Q: What does PET-OMAD-S (machine-learned potential) give for Ge3Si3N8 in P-6, no. 174?
A: The single-crystal elastic constant C44 is 67.38 GPa, the ν_VRH is 0.310, the Vickers hardness (empirical model) is 13.42 GPa, the polycrystalline longitudinal sound velocity is 8.640 km/s, the transverse wave speed c_T in a polycrystalline solid is 4.537 km/s and the Debye temperature Θ_D from the average sound velocity is 671.6 K.

Q: What does r2SCAN give for NbRu2Li in Fm-3m, no. 225?
A: The single-crystal elastic constant C44 is 60.46 GPa, the ν_VRH is 0.350, the polycrystalline longitudinal sound velocity is 5.600 km/s, the transverse wave speed c_T in a polycrystalline solid is 2.690 km/s and the Debye temperature Θ_D from the average sound velocity is 372.9 K.

Task: estimate the vdW-DF3-opt1 result for MoRu2Zn in Fm-3m.
Answer: single-crystal elastic constant C44 115.2 GPa, ν_VRH 0.337, polycrystalline longitudinal sound velocity 6.036 km/s, transverse wave speed c_T in a polycrystalline solid 2.994 km/s and Debye temperature Θ_D from the average sound velocity 416.1 K

Task: estimate the EAM (force field) result for CoNi3 in I4/mmm, no. 139.
Answer: single-crystal elastic constant C44 118.8 GPa, ν_VRH 0.307, polycrystalline longitudinal sound velocity 5.666 km/s, transverse wave speed c_T in a polycrystalline solid 2.991 km/s and Debye temperature Θ_D from the average sound velocity 448.1 K

Q: What does SevenNet-0 (machine-learned potential) give for 9R-BaGeO3?
A: The single-crystal elastic constant C44 is 38.96 GPa, the ν_VRH is 0.274, the polycrystalline longitudinal sound velocity is 5.306 km/s, the transverse wave speed c_T in a polycrystalline solid is 2.960 km/s and the Debye temperature Θ_D from the average sound velocity is 410.2 K.

Task: estimate the MACE-MPA-0 (machine-learned potential) result for CaLaFe4Ge4 in P4/mmm, no. 123 (remark: doubtful: it relaxed to a cell whose proportions differ from the given one's by over 8%).
Answer: single-crystal elastic constant C44 37.99 GPa, ν_VRH 0.305, polycrystalline longitudinal sound velocity 4.208 km/s, transverse wave speed c_T in a polycrystalline solid 2.227 km/s and Debye temperature Θ_D from the average sound velocity 287.4 K

Q: What does rev-vdW-DF2 give for SnZnS2 in P3m1?
A: The single-crystal elastic constant C44 is 11.00 GPa and the ν_VRH is 0.278.

Q: What does MACE-MPA-0 (machine-learned potential) give for GaB4NP4 in R3m, no. 160?
A: The single-crystal elastic constant C44 is 54.64 GPa, the ν_VRH is 0.352, the Vickers hardness (empirical model) is 7.672 GPa, the polycrystalline longitudinal sound velocity is 7.891 km/s, the transverse wave speed c_T in a polycrystalline solid is 3.767 km/s and the Debye temperature Θ_D from the average sound velocity is 556.6 K.